Calculated properties

According to r²SCAN, Pd₈SnBi₂ [#12] has a plasma frequency ωp of 4.64 eV, an RMS Fermi velocity of 5.97 ×10⁵ m/s, a λ × ρ0 of 14.4 ×10⁻¹⁶ Ω m², a minimum unscreened plasma frequency of 3.98 eV, a maximum plasma energy ħω_p of 5.30 eV and a resistivity–mean free path product along the best axis of 11.6 ×10⁻¹⁶ Ω m².
According to r²SCAN, Zr₆AuAl [#123] has a plasma frequency ωp of 3.27 eV, an RMS Fermi velocity of 3.30 ×10⁵ m/s, a λ × ρ0 of 16.4 ×10⁻¹⁶ Ω m², a minimum unscreened plasma frequency of 2.91 eV, a maximum plasma energy ħω_p of 3.44 eV and a resistivity–mean free path product along the best axis of 14.9 ×10⁻¹⁶ Ω m².
At the r²SCAN level, V₂CoIr₉ [#123] shows a plasma frequency ωp of 4.66 eV, an RMS Fermi velocity of 4.48 ×10⁵ m/s, a λ × ρ0 of 11.2 ×10⁻¹⁶ Ω m², a minimum unscreened plasma frequency of 3.29 eV, a maximum plasma energy ħω_p of 5.21 eV and a resistivity–mean free path product along the best axis of 8.79 ×10⁻¹⁶ Ω m².
At the r²SCAN level, LaRhGe [#14] shows a plasma frequency ωp of 1.97 eV, an RMS Fermi velocity of 3.45 ×10⁵ m/s, a λ × ρ0 of 46.5 ×10⁻¹⁶ Ω m², a minimum unscreened plasma frequency of 1.70 eV, a maximum plasma energy ħω_p of 2.39 eV and a resistivity–mean free path product along the best axis of 33.4 ×10⁻¹⁶ Ω m².
At the r²SCAN level, BaNi₂P₂ [#70] shows a plasma frequency ωp of 3.33 eV, an RMS Fermi velocity of 3.68 ×10⁵ m/s, a λ × ρ0 of 17.6 ×10⁻¹⁶ Ω m², a minimum unscreened plasma frequency of 3.00 eV, a maximum plasma energy ħω_p of 3.59 eV and a resistivity–mean free path product along the best axis of 13.2 ×10⁻¹⁶ Ω m².
At the r²SCAN level, CaAu₆Zn₄ [#187] shows a plasma frequency ωp of 5.61 eV, an RMS Fermi velocity of 8.15 ×10⁵ m/s, a λ × ρ0 of 13.4 ×10⁻¹⁶ Ω m², a minimum unscreened plasma frequency of 5.61 eV, a maximum plasma energy ħω_p of 5.62 eV and a resistivity–mean free path product along the best axis of 12.9 ×10⁻¹⁶ Ω m².
At the r²SCAN level, Sc5Cu2Te [I4/mcm] shows a plasma frequency ωp of 1.52 eV, an RMS Fermi velocity of 2.28 ×10⁵ m/s, a λ × ρ0 of 52.8 ×10⁻¹⁶ Ω m², a minimum unscreened plasma frequency of 1.02 eV, a maximum plasma energy ħω_p of 2.21 eV and a resistivity–mean free path product along the best axis of 27.2 ×10⁻¹⁶ Ω m².
According to r²SCAN, Ba₃Mg₈Ag₃ [#71] has a plasma frequency ωp of 3.26 eV, an RMS Fermi velocity of 4.76 ×10⁵ m/s, a λ × ρ0 of 24.3 ×10⁻¹⁶ Ω m², a minimum unscreened plasma frequency of 2.99 eV, a maximum plasma energy ħω_p of 3.40 eV and a resistivity–mean free path product along the best axis of 22.4 ×10⁻¹⁶ Ω m².
According to r²SCAN+U, Rb3Ag2FeF9 [P-3m1] has a plasma frequency ωp of 0.81 eV, an RMS Fermi velocity of 1.49 ×10⁵ m/s, a λ × ρ0 of 124 ×10⁻¹⁶ Ω m², a minimum unscreened plasma frequency of 0.57 eV, a maximum plasma energy ħω_p of 0.91 eV and a resistivity–mean free path product along the best axis of 105 ×10⁻¹⁶ Ω m².
At the r²SCAN level, V₆NiAs [#200] shows a plasma frequency ωp of 3.10 eV, an RMS Fermi velocity of 2.42 ×10⁵ m/s, a λ × ρ0 of 13.1 ×10⁻¹⁶ Ω m² and a current spin polarization of -20 %.
According to r²SCAN, Y₃Ru₄Ga₄ [#71] has a plasma frequency ωp of 3.39 eV, an RMS Fermi velocity of 3.76 ×10⁵ m/s, a λ × ρ0 of 17.8 ×10⁻¹⁶ Ω m², a minimum unscreened plasma frequency of 1.98 eV, a maximum plasma energy ħω_p of 4.59 eV and a resistivity–mean free path product along the best axis of 10.5 ×10⁻¹⁶ Ω m².
At the r²SCAN level, FeRh₅Pt₆ [#71] shows a plasma frequency ωp of 3.28 eV, an RMS Fermi velocity of 2.21 ×10⁵ m/s, a λ × ρ0 of 11.4 ×10⁻¹⁶ Ω m², a minimum unscreened plasma frequency of 2.83 eV, a maximum plasma energy ħω_p of 3.53 eV and a resistivity–mean free path product along the best axis of 10.3 ×10⁻¹⁶ Ω m².
According to r²SCAN, Zr₄FeN₂ [#63] has a plasma frequency ωp of 2.03 eV, an RMS Fermi velocity of 2.43 ×10⁵ m/s, a λ × ρ0 of 30.8 ×10⁻¹⁶ Ω m², a minimum unscreened plasma frequency of 0.99 eV, a maximum plasma energy ħω_p of 2.74 eV and a resistivity–mean free path product along the best axis of 17.9 ×10⁻¹⁶ Ω m².
At the r²SCAN level, Sr₂Pd₄CuGa₃ [#115] shows a plasma frequency ωp of 4.64 eV, an RMS Fermi velocity of 5.82 ×10⁵ m/s, a λ × ρ0 of 13.9 ×10⁻¹⁶ Ω m², a minimum unscreened plasma frequency of 3.38 eV, a maximum plasma energy ħω_p of 5.16 eV and a resistivity–mean free path product along the best axis of 11.3 ×10⁻¹⁶ Ω m².
According to r²SCAN, CaLaNiCu [#38] has a plasma frequency ωp of 3.57 eV, an RMS Fermi velocity of 3.76 ×10⁵ m/s, a λ × ρ0 of 15.9 ×10⁻¹⁶ Ω m², a minimum unscreened plasma frequency of 2.65 eV, a maximum plasma energy ħω_p of 4.10 eV and a resistivity–mean free path product along the best axis of 12.7 ×10⁻¹⁶ Ω m².
At the r²SCAN+rVV10 level, Ag₂AsSe₂S [#36] shows a plasma frequency ωp of 2.00 eV, an RMS Fermi velocity of 3.71 ×10⁵ m/s, a λ × ρ0 of 48.6 ×10⁻¹⁶ Ω m², a minimum unscreened plasma frequency of 0.97 eV, a maximum plasma energy ħω_p of 3.11 eV and a resistivity–mean free path product along the best axis of 22.5 ×10⁻¹⁶ Ω m².
At the r²SCAN level, Y₄Ni₃Ge₁₂ [#25] shows a plasma frequency ωp of 3.91 eV, an RMS Fermi velocity of 6.74 ×10⁵ m/s, a λ × ρ0 of 23.9 ×10⁻¹⁶ Ω m², a minimum unscreened plasma frequency of 1.49 eV, a maximum plasma energy ħω_p of 4.92 eV and a resistivity–mean free path product along the best axis of 14.8 ×10⁻¹⁶ Ω m².
According to r²SCAN+rVV10, SrNiSb [#12] has a plasma frequency ωp of 3.10 eV, an RMS Fermi velocity of 3.76 ×10⁵ m/s, a λ × ρ0 of 22.6 ×10⁻¹⁶ Ω m², a minimum unscreened plasma frequency of 1.44 eV, a maximum plasma energy ħω_p of 4.01 eV and a resistivity–mean free path product along the best axis of 16.7 ×10⁻¹⁶ Ω m².
At the r²SCAN level, Mg₅Ir₂AgIn₂ [#127] shows a plasma frequency ωp of 4.21 eV, an RMS Fermi velocity of 6.63 ×10⁵ m/s, a λ × ρ0 of 20.0 ×10⁻¹⁶ Ω m², a minimum unscreened plasma frequency of 3.01 eV, a maximum plasma energy ħω_p of 5.91 eV and a resistivity–mean free path product along the best axis of 10.7 ×10⁻¹⁶ Ω m².
According to r²SCAN, CaZr₅N₆ [#12] has a plasma frequency ωp of 5.64 eV, an RMS Fermi velocity of 7.51 ×10⁵ m/s, a λ × ρ0 of 12.4 ×10⁻¹⁶ Ω m², a minimum unscreened plasma frequency of 4.88 eV, a maximum plasma energy ħω_p of 6.45 eV and a resistivity–mean free path product along the best axis of 9.83 ×10⁻¹⁶ Ω m².
According to r²SCAN, Y3IrPtIn3 [P-6] has a plasma frequency ωp of 4.16 eV, an RMS Fermi velocity of 5.37 ×10⁵ m/s, a λ × ρ0 of 16.3 ×10⁻¹⁶ Ω m², a minimum unscreened plasma frequency of 3.72 eV, a maximum plasma energy ħω_p of 4.93 eV and a resistivity–mean free path product along the best axis of 12.1 ×10⁻¹⁶ Ω m².
According to r²SCAN, ScAg₃Zn₄ [#123] has a plasma frequency ωp of 5.07 eV, an RMS Fermi velocity of 6.78 ×10⁵ m/s, a λ × ρ0 of 13.8 ×10⁻¹⁶ Ω m², a minimum unscreened plasma frequency of 4.77 eV, a maximum plasma energy ħω_p of 5.22 eV and a resistivity–mean free path product along the best axis of 13.5 ×10⁻¹⁶ Ω m².
According to r²SCAN, BaCuAlGe₂ [#119] has a plasma frequency ωp of 2.72 eV, an RMS Fermi velocity of 5.09 ×10⁵ m/s, a λ × ρ0 of 36.2 ×10⁻¹⁶ Ω m², a minimum unscreened plasma frequency of 2.36 eV, a maximum plasma energy ħω_p of 2.89 eV and a resistivity–mean free path product along the best axis of 33.1 ×10⁻¹⁶ Ω m².
At the r²SCAN level, Y₃Ir₈In [#160] shows a plasma frequency ωp of 2.87 eV, an RMS Fermi velocity of 2.43 ×10⁵ m/s, a λ × ρ0 of 15.5 ×10⁻¹⁶ Ω m², a minimum unscreened plasma frequency of 2.86 eV, a maximum plasma energy ħω_p of 2.90 eV and a resistivity–mean free path product along the best axis of 15.3 ×10⁻¹⁶ Ω m².
According to r²SCAN, La4CoSn [C2/m] has a plasma frequency ωp of 1.77 eV, an RMS Fermi velocity of 2.31 ×10⁵ m/s, a λ × ρ0 of 38.9 ×10⁻¹⁶ Ω m², a minimum unscreened plasma frequency of 1.49 eV, a maximum plasma energy ħω_p of 2.13 eV and a resistivity–mean free path product along the best axis of 27.2 ×10⁻¹⁶ Ω m².
At the r²SCAN level, BaCa₂Ga₂ [#12] shows a plasma frequency ωp of 2.05 eV, an RMS Fermi velocity of 2.75 ×10⁵ m/s, a λ × ρ0 of 34.7 ×10⁻¹⁶ Ω m², a minimum unscreened plasma frequency of 1.85 eV, a maximum plasma energy ħω_p of 2.15 eV and a resistivity–mean free path product along the best axis of 30.3 ×10⁻¹⁶ Ω m².
At the r²SCAN level, HfCu [#99] shows a plasma frequency ωp of 3.00 eV, an RMS Fermi velocity of 3.08 ×10⁵ m/s, a λ × ρ0 of 19.2 ×10⁻¹⁶ Ω m², a minimum unscreened plasma frequency of 2.15 eV, a maximum plasma energy ħω_p of 3.34 eV and a resistivity–mean free path product along the best axis of 15.8 ×10⁻¹⁶ Ω m².
At the r²SCAN level, Lu3Pd4 [R-3] shows a plasma frequency ωp of 3.34 eV, an RMS Fermi velocity of 4.85 ×10⁵ m/s, a λ × ρ0 of 22.5 ×10⁻¹⁶ Ω m², a minimum unscreened plasma frequency of 3.22 eV, a maximum plasma energy ħω_p of 3.40 eV and a resistivity–mean free path product along the best axis of 22.3 ×10⁻¹⁶ Ω m².
According to r²SCAN+rVV10, Sr8NiZn2 [C2/m] has a plasma frequency ωp of 1.89 eV, an RMS Fermi velocity of 2.68 ×10⁵ m/s, a λ × ρ0 of 39.6 ×10⁻¹⁶ Ω m², a minimum unscreened plasma frequency of 1.76 eV, a maximum plasma energy ħω_p of 2.08 eV and a resistivity–mean free path product along the best axis of 34.1 ×10⁻¹⁶ Ω m².
At the r²SCAN level, Ti₆Ru₅Ga [#71] shows a plasma frequency ωp of 2.83 eV, an RMS Fermi velocity of 3.88 ×10⁵ m/s, a λ × ρ0 of 24.8 ×10⁻¹⁶ Ω m², a minimum unscreened plasma frequency of 2.33 eV, a maximum plasma energy ħω_p of 3.10 eV and a resistivity–mean free path product along the best axis of 21.1 ×10⁻¹⁶ Ω m².
At the r²SCAN level, Sc₆C₂NS₂ [#12] shows a plasma frequency ωp of 2.65 eV, an RMS Fermi velocity of 4.00 ×10⁵ m/s, a λ × ρ0 of 29.7 ×10⁻¹⁶ Ω m², a minimum unscreened plasma frequency of 2.21 eV, a maximum plasma energy ħω_p of 2.99 eV and a resistivity–mean free path product along the best axis of 24.3 ×10⁻¹⁶ Ω m².
At the r²SCAN level, Heusler ScCu₂Ga shows a plasma frequency ωp of 5.12 eV, an RMS Fermi velocity of 6.65 ×10⁵ m/s and a λ × ρ0 of 13.0 ×10⁻¹⁶ Ω m².